{"formula": "thiospinel CuIr₂S₄", "xc": "r2SCAN", "square root of the per-axis mean-square displacement (MSD) of Cu at 0 K [Å]": 0.047, "square root of the per-axis mean-square displacement (MSD) of Ir at 0 K [Å]": 0.029, "square root of the per-axis mean-square displacement (MSD) of S at 0 K [Å]": 0.044}
{"formula": "AuF₆Li", "sg": "R3̄", "xc": "r2SCAN", "square root of the per-axis mean-square displacement (MSD) of Li at 0 K [Å]": 0.093, "square root of the per-axis mean-square displacement (MSD) of Au at 0 K [Å]": 0.033, "square root of the per-axis mean-square displacement (MSD) of F at 0 K [Å]": 0.066}
{"formula": "Al₈Fe₄Hf", "sg": "I4/mmm", "xc": "r2SCAN", "square root of the per-axis mean-square displacement (MSD) of Hf at 0 K [Å]": 0.033, "square root of the per-axis mean-square displacement (MSD) of Fe at 0 K [Å]": 0.038, "square root of the per-axis mean-square displacement (MSD) of Al at 0 K [Å]": 0.049}
{"formula": "Ga₂NiS₄", "sg": "P3̄m1", "xc": "r2SCAN+rVV10", "square root of the per-axis mean-square displacement (MSD) of Ni at 0 K [Å]": 0.045, "square root of the per-axis mean-square displacement (MSD) of Ga at 0 K [Å]": 0.043, "square root of the per-axis mean-square displacement (MSD) of S at 0 K [Å]": 0.049}
{"formula": "vacancy-ordered double perovskite Cl₆Rb₂Te", "xc": "r2SCAN+rVV10", "square root of the per-axis mean-square displacement (MSD) of Rb at 0 K [Å]": 0.063, "square root of the per-axis mean-square displacement (MSD) of Te at 0 K [Å]": 0.042, "square root of the per-axis mean-square displacement (MSD) of Cl at 0 K [Å]": 0.072}
{"formula": "Bi₂BrO₄Pr", "sg": "P4/mmm", "xc": "r2SCAN", "square root of the per-axis mean-square displacement (MSD) of Pr at 0 K [Å]": 0.032, "square root of the per-axis mean-square displacement (MSD) of Bi at 0 K [Å]": 0.031, "square root of the per-axis mean-square displacement (MSD) of O at 0 K [Å]": 0.057, "square root of the per-axis mean-square displacement (MSD) of Br at 0 K [Å]": 0.053}
{"formula": "Cu₄Se₄Ti", "sg": "I4̄2m", "xc": "r2SCAN", "square root of the per-axis mean-square displacement (MSD) of Cu at 0 K [Å]": 0.051, "square root of the per-axis mean-square displacement (MSD) of Ti at 0 K [Å]": 0.040, "square root of the per-axis mean-square displacement (MSD) of Se at 0 K [Å]": 0.042}
{"formula": "Ba2CaBi2", "sg": "Cmc21", "xc": "r2SCAN+rVV10", "square root of the per-axis mean-square displacement (MSD) of Ba at 0 K [Å]": 0.045, "square root of the per-axis mean-square displacement (MSD) of Ca at 0 K [Å]": 0.055, "square root of the per-axis mean-square displacement (MSD) of Bi at 0 K [Å]": 0.039}
{"formula": "CaGeSr", "sg": "Pnma", "xc": "r2SCAN", "square root of the per-axis mean-square displacement (MSD) of Sr at 0 K [Å]": 0.049, "square root of the per-axis mean-square displacement (MSD) of Ca at 0 K [Å]": 0.054, "square root of the per-axis mean-square displacement (MSD) of Ge at 0 K [Å]": 0.047}
{"formula": "As₂Ba₂Ge", "sg": "P2₁/c", "xc": "r2SCAN+rVV10", "square root of the per-axis mean-square displacement (MSD) of Ba at 0 K [Å]": 0.041, "square root of the per-axis mean-square displacement (MSD) of Ge at 0 K [Å]": 0.044, "square root of the per-axis mean-square displacement (MSD) of As at 0 K [Å]": 0.046}
{"formula": "Ag₂MgSnTe₄", "sg": "I4̄", "xc": "r2SCAN+rVV10", "square root of the per-axis mean-square displacement (MSD) of Ag at 0 K [Å]": 0.055, "square root of the per-axis mean-square displacement (MSD) of Mg at 0 K [Å]": 0.065, "square root of the per-axis mean-square displacement (MSD) of Sn at 0 K [Å]": 0.042, "square root of the per-axis mean-square displacement (MSD) of Te at 0 K [Å]": 0.045}
{"formula": "BaF₆Sn", "sg": "R3̄", "xc": "r2SCAN", "square root of the per-axis mean-square displacement (MSD) of Ba at 0 K [Å]": 0.039, "square root of the per-axis mean-square displacement (MSD) of Sn at 0 K [Å]": 0.035, "square root of the per-axis mean-square displacement (MSD) of F at 0 K [Å]": 0.067}
{"formula": "AlIrO₆Sc", "sg": "P3̄1c", "xc": "r2SCAN", "square root of the per-axis mean-square displacement (MSD) of Sc at 0 K [Å]": 0.042, "square root of the per-axis mean-square displacement (MSD) of Al at 0 K [Å]": 0.044, "square root of the per-axis mean-square displacement (MSD) of Ir at 0 K [Å]": 0.025, "square root of the per-axis mean-square displacement (MSD) of O at 0 K [Å]": 0.052}
{"formula": "CoB", "sg": "Pnma", "xc": "r2SCAN", "square root of the per-axis mean-square displacement (MSD) of Co at 0 K [Å]": 0.035, "square root of the per-axis mean-square displacement (MSD) of B at 0 K [Å]": 0.054}
{"formula": "ordered MgTe₀.₅Se₀.₅", "sg": "R3m", "xc": "r2SCAN+rVV10", "square root of the per-axis mean-square displacement (MSD) of Mg at 0 K [Å]": 0.062, "square root of the per-axis mean-square displacement (MSD) of Te at 0 K [Å]": 0.044, "square root of the per-axis mean-square displacement (MSD) of Se at 0 K [Å]": 0.047}
{"formula": "B₂Ta", "sg": "I4₁/amd", "xc": "r2SCAN", "square root of the per-axis mean-square displacement (MSD) of Ta at 0 K [Å]": 0.026, "square root of the per-axis mean-square displacement (MSD) of B at 0 K [Å]": 0.052}
{"formula": "CaMgSn", "sg": "P6̄2m", "xc": "r2SCAN", "square root of the per-axis mean-square displacement (MSD) of Ca at 0 K [Å]": 0.054, "square root of the per-axis mean-square displacement (MSD) of Mg at 0 K [Å]": 0.062, "square root of the per-axis mean-square displacement (MSD) of Sn at 0 K [Å]": 0.039}
{"formula": "CaCoO₈P₂Sr", "sg": "P1̄", "xc": "r2SCAN+U", "square root of the per-axis mean-square displacement (MSD) of Sr at 0 K [Å]": 0.043, "square root of the per-axis mean-square displacement (MSD) of Ca at 0 K [Å]": 0.048, "square root of the per-axis mean-square displacement (MSD) of Co at 0 K [Å]": 0.043, "square root of the per-axis mean-square displacement (MSD) of P at 0 K [Å]": 0.041, "square root of the per-axis mean-square displacement (MSD) of O at 0 K [Å]": 0.060}
{"formula": "Ba₆S₄Te", "sg": "Cmcm", "xc": "r2SCAN+rVV10", "square root of the per-axis mean-square displacement (MSD) of Ba at 0 K [Å]": 0.041, "square root of the per-axis mean-square displacement (MSD) of Te at 0 K [Å]": 0.046, "square root of the per-axis mean-square displacement (MSD) of S at 0 K [Å]": 0.057}
{"formula": "Ca2(CN2)F2", "sg": "P-3m1", "xc": "r2SCAN", "square root of the per-axis mean-square displacement (MSD) of Ca at 0 K [Å]": 0.048, "square root of the per-axis mean-square displacement (MSD) of C at 0 K [Å]": 0.058, "square root of the per-axis mean-square displacement (MSD) of N at 0 K [Å]": 0.064, "square root of the per-axis mean-square displacement (MSD) of F at 0 K [Å]": 0.061}
{"formula": "CoPt8", "sg": "I4/mmm", "xc": "r2SCAN", "square root of the per-axis mean-square displacement (MSD) of Co at 0 K [Å]": 0.042, "square root of the per-axis mean-square displacement (MSD) of Pt at 0 K [Å]": 0.028}
{"formula": "BKMgO₃", "sg": "P2₁3", "xc": "r2SCAN", "square root of the per-axis mean-square displacement (MSD) of K at 0 K [Å]": 0.059, "square root of the per-axis mean-square displacement (MSD) of Mg at 0 K [Å]": 0.053, "square root of the per-axis mean-square displacement (MSD) of B at 0 K [Å]": 0.055, "square root of the per-axis mean-square displacement (MSD) of O at 0 K [Å]": 0.062}
{"formula": "BaNi₂S₄", "sg": "P2₁/m", "xc": "r2SCAN", "square root of the per-axis mean-square displacement (MSD) of Ba at 0 K [Å]": 0.041, "square root of the per-axis mean-square displacement (MSD) of Ni at 0 K [Å]": 0.043, "square root of the per-axis mean-square displacement (MSD) of S at 0 K [Å]": 0.050}
{"formula": "CrO₆SmTe", "sg": "P3̄1c", "xc": "r2SCAN+U", "square root of the per-axis mean-square displacement (MSD) of Sm at 0 K [Å]": 0.033, "square root of the per-axis mean-square displacement (MSD) of Cr at 0 K [Å]": 0.036, "square root of the per-axis mean-square displacement (MSD) of Te at 0 K [Å]": 0.028, "square root of the per-axis mean-square displacement (MSD) of O at 0 K [Å]": 0.054}